Simulation summary

ZnTe in F-43m, O on Te's site by DFT-HSE06 → closest oxygen–zinc distance, charge state -2 1.91 Å, off-center distance of the O dopant, charge state -2 0.96 Å